Simulation summary

compound; method; remark; result
melt-quenched amorphous (ZnO)0.415(SnO2)0.327(In2O3)0.132(Ga2O3)0.126; r2SCAN+rVV10; a learned potential made the glass; "harmonic heat capacity (100 K) 0.185 J/(g K); harmonic heat capacity (150 K) 0.271 J/(g K); harmonic heat capacity (200 K) 0.336 J/(g K); harmonic heat capacity (250 K) 0.384 J/(g K); harmonic heat capacity (300 K) 0.419 J/(g K); harmonic heat capacity (400 K) 0.463 J/(g K)"
melt-quenched amorphous Si33C50N17 (at.%, density 2.460 g/cm³); r2SCAN+rVV10; a learned potential made the glass; "harmonic heat capacity (500 K) 1.07 J/(g K); harmonic heat capacity (600 K) 1.15 J/(g K)"
amorphous Ta84Al16 oxide; r2SCAN+rVV10; a learned potential made the glass; "harmonic heat capacity (100 K) 0.132 J/(g K); harmonic heat capacity (150 K) 0.195 J/(g K); harmonic heat capacity (200 K) 0.245 J/(g K); harmonic heat capacity (250 K) 0.283 J/(g K); harmonic heat capacity (300 K) 0.312 J/(g K); harmonic heat capacity (400 K) 0.351 J/(g K)"
amorphous Sb17As11Se61S11; r2SCAN+rVV10; a learned potential made the glass; "harmonic heat capacity (100 K) 0.221 J/(g K); harmonic heat capacity (150 K) 0.260 J/(g K); harmonic heat capacity (200 K) 0.278 J/(g K); harmonic heat capacity (250 K) 0.289 J/(g K); harmonic heat capacity (300 K) 0.294 J/(g K); harmonic heat capacity (400 K) 0.301 J/(g K)"
melt-quenched amorphous N50Si40H10 (density 2.869 g/cm³); r2SCAN+rVV10; a learned potential made the glass; "harmonic heat capacity (500 K) 1.01 J/(g K); harmonic heat capacity (600 K) 1.09 J/(g K)"
amorphous Hf64Zr36 oxide; r2SCAN+rVV10; a learned potential made the glass; "harmonic heat capacity (100 K) 0.130 J/(g K); harmonic heat capacity (150 K) 0.197 J/(g K); harmonic heat capacity (200 K) 0.250 J/(g K); harmonic heat capacity (250 K) 0.289 J/(g K); harmonic heat capacity (300 K) 0.317 J/(g K); harmonic heat capacity (400 K) 0.353 J/(g K)"
amorphous Fe65Hf19B16; r2SCAN; a learned potential made the glass; "harmonic heat capacity (500 K) 0.330 J/(g K); harmonic heat capacity (600 K) 0.335 J/(g K)"
a-Fe72Cu5B23; r2SCAN; a learned potential made the glass; "harmonic heat capacity (500 K) 0.510 J/(g K); harmonic heat capacity (600 K) 0.520 J/(g K)"
melt-quenched amorphous (Al2O3)0.638(HfO2)0.276(Lu2O3)0.086; r2SCAN+rVV10; a learned potential made the glass; "harmonic heat capacity (500 K) 0.599 J/(g K); harmonic heat capacity (600 K) 0.628 J/(g K)"
melt-quenched amorphous C72H28 (at.%, density 2.044 g/cm³); r2SCAN+rVV10; a learned potential made the glass; "harmonic heat capacity (500 K) 1.50 J/(g K); harmonic heat capacity (600 K) 1.72 J/(g K)"
amorphous Ge44Sb17Se39; r2SCAN+rVV10; a learned potential made the glass; "harmonic heat capacity (500 K) 0.294 J/(g K); harmonic heat capacity (600 K) 0.295 J/(g K)"
melt-quenched amorphous Ge11As6Sb12Te71; r2SCAN+rVV10; a learned potential made the glass; "harmonic heat capacity (500 K) 0.210 J/(g K); harmonic heat capacity (600 K) 0.210 J/(g K)"